According to r²SCAN with HSE06 band edges, TaAl3 on 3C-SiC(001) (remark: this method failed its lab check) has an n-type SBH of 0.39 eV and a p-type SBH of 1.84 eV. According to r²SCAN+rVV10 with HSE06 band edges, Sn(100) on top of fluorite-structured CdF2(111) has an n-type SBH of 0.27 eV. According to hybrid DFT (HSE06), hydrogen on an interstitial interface site of a TiSi(111) film on Si(001) (1.12×10¹⁴ cm⁻²) (remark: an idealized interface; the same calculation in r2SCAN failed its lab check) has a Schottky barrier height for electrons of 0.45 eV and a p-type Schottky barrier height of 0.70 eV. At the r²SCAN with HSE06 band edges level, Ni3Si on a Si(111) substrate, with Ge segregation (remark: this method failed its lab check) shows an n-type SBH of 0.58 eV and a p-type SBH of 0.54 eV. At the r²SCAN+rVV10 with HSE06 band edges level, the GaS monolayer/TaSe2 interface (remark: this method failed a lab check: a barrier's change between two contacts, against spectra) shows an n-type SBH of 1.898 eV and a p-type SBH of 1.376 eV. According to r²SCAN with HSE06 band edges, Er on a BAs(001) substrate (remark: this method failed a lab check: a barrier's change between two contacts on one III–V crystal; this method failed a lab check: a barrier's change between two nitrides or other such compounds on Si or Ge; 4f levels left out) has an n-type SBH of 1.05 eV and a p-type SBH of 0.71 eV. At the r²SCAN+rVV10 with HSE06 band edges level, TiAl(101) on BaO-ended BaTiO3(001) (cubic perovskite structure) (remark: the interface didn't stay intact) shows an n-type SBH of 0.14 eV. At the r²SCAN+rVV10 with HSE06 band edges level, orthorhombic SrSn(010) on a hexagonal CdSe(10-10) substrate (remark: this method failed a lab check: a barrier's change between two metals on one substrate) shows an n-type SBH of -0.36 eV and a p-type SBH of 1.82 eV. According to r²SCAN+rVV10 with HSE06 band edges, Ir(001) on top of In2O3(11−20) (corundum type) has an n-type SBH of -0.03 eV. According to r²SCAN+rVV10 with HSE06 band edges, Bi(0001) on top of monoclinic tungsten trioxide-structured WO3(010) has an n-type SBH of 0.26 eV. At the r²SCAN with HSE06 band edges level, RuO2 on a BP(110) substrate (remark: this method failed a lab check: a barrier's change between two contacts on one III–V crystal; this method failed a lab check: a barrier's change between two nitrides or other such compounds on Si or Ge) shows an n-type SBH of 1.42 eV and a p-type SBH of 0.53 eV. According to r²SCAN+rVV10 with HSE06 band edges, Ir(111) on ZrO2(100) (polar orthorhombic hafnia structure) has an n-type SBH of 2.28 eV.